Simulation summary

orthorhombic Co3 Fe2 Mn2 (Imm2) was studied in MACE-MPA-0 (machine-learned potential), where its Voigt–Reuss–Hill shear modulus equals 76.86 GPa, its E_Hill equals 188.6 GPa, its VRH Poisson's ratio equals 0.227, its polycrystalline P-wave velocity equals 5.044 km/s, its speed of sound (shear waves, polycrystal) equals 2.997 km/s and its Debye temperature from elastic constants equals 443.7 K.
Within MACE-MPA-0 (machine-learned potential), monoclinic Hg1 Mg2 Se3 (Cc) is found to have a Voigt–Reuss–Hill shear modulus of 16.28 GPa, an E_Hill of 43.37 GPa, a VRH Poisson's ratio of 0.332, a polycrystalline P-wave velocity of 3.695 km/s, a speed of sound (shear waves, polycrystal) of 1.854 km/s and a Debye temperature from elastic constants of 202.9 K.
Within PET-OMAD-S (machine-learned potential), orthorhombic Mo1 Nb1 Ta4 (Amm2) is found to have a Voigt–Reuss–Hill shear modulus of 32.36 GPa, an E_Hill of 91.57 GPa, an ω_max(Γ) of the simulation cell of 201.6 cm-1, an alloy formation enthalpy from the Cmmm parent compounds Nb5Mo and Ta5Mo of -6.951 meV/atom, a VRH Poisson's ratio of 0.415 and a polycrystalline P-wave velocity of 3.893 km/s.
Within PET-OMAD-S (machine-learned potential), trigonal Al6 La2 Pd1 (P-3m1) is found to have a Voigt–Reuss–Hill shear modulus of 43.77 GPa, an E_Hill of 110.7 GPa, a second-order elastic constant C11 of 139.3 GPa, a second-order elastic constant C12 of 50.97 GPa, a second-order elastic constant C13 of 47.40 GPa and a second-order elastic constant C33 of 134.8 GPa.
monoclinic Hf1 N6 Ti4 Zr1 (Cm) was studied in MACE-MPA-0 (machine-learned potential), where its Voigt–Reuss–Hill shear modulus equals 130.5 GPa, its E_Hill equals 332.2 GPa, its ω_max(Γ) of the simulation cell equals 558.3 cm-1, its alloy formation enthalpy from the C2/m parent compounds HfTi2N3 and ZrTi2N3 equals 1.138 meV/atom, its VRH Poisson's ratio equals 0.273 and its polycrystalline P-wave velocity equals 7.620 km/s.
Within GGA-PBEsol, monoclinic O3 S1 Si2 (C2) is found to have a Voigt–Reuss–Hill shear modulus of 28.58 GPa, an E_Hill of 64.38 GPa, an alloy formation enthalpy from the I-42d parent compounds SiS2 and SiO2 of 62.65 meV/atom, a VRH Poisson's ratio of 0.126, a polycrystalline P-wave velocity of 5.436 km/s and a speed of sound (shear waves, polycrystal) of 3.555 km/s.
monoclinic Cd1 Ga1 N1 O2 Zn1 (P2_1) was studied in SevenNet-l3i5 (machine-learned potential), where its Voigt–Reuss–Hill shear modulus equals 44.42 GPa, its E_Hill equals 119.4 GPa, its ω_max(Γ) of the simulation cell equals 667.7 cm-1, its alloy formation enthalpy from the Cmc21 parent compounds Zn2GaNO2 and Cd2GaNO2 equals -0.506 meV/atom, its VRH Poisson's ratio equals 0.344 and its polycrystalline P-wave velocity equals 5.578 km/s.
monoclinic C5 Ta2 Zr3 (C2/m) was studied in MACE-MPA-0 (machine-learned potential), where its Voigt–Reuss–Hill shear modulus equals 213.0 GPa, its E_Hill equals 522.5 GPa, its VRH Poisson's ratio equals 0.227, its polycrystalline P-wave velocity equals 7.989 km/s, its speed of sound (shear waves, polycrystal) equals 4.749 km/s and its Debye temperature from elastic constants equals 679.4 K.
Within MACE-MPA-0 (machine-learned potential), Ca3Bi3As2PS3 (Cm) is found to have a Voigt–Reuss–Hill shear modulus of 28.83 GPa, an E_Hill of 72.39 GPa, a VRH Poisson's ratio of 0.256, a polycrystalline P-wave velocity of 4.014 km/s, a speed of sound (shear waves, polycrystal) of 2.300 km/s and a Debye temperature from elastic constants of 256.8 K.
monoclinic Bi2 O1 Te2 (C2/m) was studied in rev-vdW-DF2, where its Voigt–Reuss–Hill shear modulus equals 15.71 GPa, its E_Hill equals 40.97 GPa and its VRH Poisson's ratio equals 0.304.
Co2PdNi2 (I4/mmm) was studied in MACE-MPA-0 (machine-learned potential), where its Voigt–Reuss–Hill shear modulus equals 97.58 GPa, its E_Hill equals 251.6 GPa, its second-order elastic constant C11 equals 341.8 GPa, its second-order elastic constant C12 equals 95.59 GPa, its second-order elastic constant C13 equals 161.8 GPa and its second-order elastic constant C33 equals 270.1 GPa.
trigonal Al5 Co1 (P-3m1) was studied in EAM (force field), where its Voigt–Reuss–Hill shear modulus equals 32.99 GPa, its E_Hill equals 86.45 GPa, its second-order elastic constant C11 equals 149.8 GPa, its second-order elastic constant C12 equals 68.21 GPa, its second-order elastic constant C13 equals 51.69 GPa and its second-order elastic constant C33 equals 81.88 GPa.
cubic Ba3 Mg1 O1 (Pm-3m) was studied in SevenNet-0 (machine-learned potential), where its Voigt–Reuss–Hill shear modulus equals 11.99 GPa, its E_Hill equals 32.27 GPa, its second-order elastic constant C11 equals 47.90 GPa, its second-order elastic constant C12 equals 28.51 GPa, its second-order elastic constant C44 equals 13.81 GPa and its VRH Poisson's ratio equals 0.346.
CuMnGaSeS2 (P1) was studied in PET-OMat-S (machine-learned potential) (remark: not the ground state), where its Voigt–Reuss–Hill shear modulus equals 24.10 GPa, its E_Hill equals 64.33 GPa, its ω_max(Γ) of the simulation cell equals 341.1 cm-1, its alloy formation enthalpy from the Cm parent compounds CuMnGaS3 and CuMnGaSe3 equals 1.428 meV/atom, its VRH Poisson's ratio equals 0.335 and its polycrystalline P-wave velocity equals 4.713 km/s.
cubic Al3 In1 Pt4 Ta4 (P-43m) was studied in PET-OMat-S (machine-learned potential), where its Voigt–Reuss–Hill shear modulus equals 70.73 GPa, its E_Hill equals 186.2 GPa, its ω_max(Γ) of the simulation cell equals 313.7 cm-1, its alloy formation enthalpy from the F-43m parent compounds TaPtAl and TaPtIn equals 7.058 meV/atom, its VRH Poisson's ratio equals 0.316 and its polycrystalline P-wave velocity equals 4.619 km/s.
Within SevenNet-0 (machine-learned potential), MgZn2F6 (P-31m) is found to have a Voigt–Reuss–Hill shear modulus of 38.35 GPa, an E_Hill of 100.9 GPa, a second-order elastic constant C11 of 148.9 GPa, a second-order elastic constant C12 of 77.98 GPa, a second-order elastic constant C13 of 68.43 GPa and a second-order elastic constant C33 of 109.7 GPa.
tetragonal Co1 Pt2 W1 (I4/mmm) was studied in MACE-MPA-0 (machine-learned potential), where its Voigt–Reuss–Hill shear modulus equals 132.9 GPa, its E_Hill equals 345.5 GPa, its second-order elastic constant C11 equals 401.5 GPa, its second-order elastic constant C12 equals 231.6 GPa, its second-order elastic constant C13 equals 213.2 GPa and its second-order elastic constant C33 equals 470.2 GPa.
MnCoNi2 (P4/mmm) was studied in MEAM (force field), where its Voigt–Reuss–Hill shear modulus equals 74.38 GPa, its E_Hill equals 196.3 GPa, its second-order elastic constant C11 equals 244.4 GPa, its second-order elastic constant C12 equals 141.9 GPa, its second-order elastic constant C13 equals 151.4 GPa and its second-order elastic constant C33 equals 258.3 GPa.
Within PET-OMAD-S (machine-learned potential), tetragonal Ba1 In1 P1 (P4/nmm) is found to have a Voigt–Reuss–Hill shear modulus of 18.27 GPa, an E_Hill of 46.00 GPa, a second-order elastic constant C11 of 55.87 GPa, a second-order elastic constant C12 of 32.79 GPa, a second-order elastic constant C13 of 5.42 GPa and a second-order elastic constant C33 of 87.19 GPa.
Within PET-OMat-S+D3(BJ) (machine-learned potential), monoclinic Mo3 S9 Se1 W2 (Cm) is found to have a Voigt–Reuss–Hill shear modulus of 37.18 GPa, an E_Hill of 91.92 GPa and a VRH Poisson's ratio of 0.236.
Within PET-OMat-S (machine-learned potential), monoclinic Ag3 Cd2 Cu1 Ge2 S4 Se4 (C2) is found to have a Voigt–Reuss–Hill shear modulus of 17.61 GPa, an E_Hill of 47.47 GPa, an ω_max(Γ) of the simulation cell of 329.4 cm-1, an alloy formation enthalpy from the Fmm2 parent compounds Cu2CdGeS2Se2 and Ag2CdGeS2Se2 of 4.908 meV/atom, a VRH Poisson's ratio of 0.348 and a polycrystalline P-wave velocity of 3.850 km/s.
Mo2Ga2C (P63/mmc) was studied in PET-MAD-S 1.6 (machine-learned potential), where its Voigt–Reuss–Hill shear modulus equals 73.17 GPa, its E_Hill equals 190.1 GPa, its second-order elastic constant C11 equals 229.7 GPa, its second-order elastic constant C12 equals 96.00 GPa, its second-order elastic constant C13 equals 112.3 GPa and its second-order elastic constant C33 equals 348.8 GPa.
Zr3Rh2PdAlIn2 (Amm2) was studied in MACE-MPA-0 (machine-learned potential), where its Voigt–Reuss–Hill shear modulus equals 39.49 GPa, its E_Hill equals 105.8 GPa, its VRH Poisson's ratio equals 0.340, its polycrystalline P-wave velocity equals 4.438 km/s, its speed of sound (shear waves, polycrystal) equals 2.187 km/s and its Debye temperature from elastic constants equals 274.8 K.
orthorhombic Bi1 In1 Mg1 (Pnma) was studied in PET-OMat-S (machine-learned potential), where its Voigt–Reuss–Hill shear modulus equals 7.21 GPa, its E_Hill equals 20.13 GPa, its VRH Poisson's ratio equals 0.396, its polycrystalline P-wave velocity equals 2.532 km/s, its speed of sound (shear waves, polycrystal) equals 1.051 km/s and its Debye temperature from elastic constants equals 114.6 K.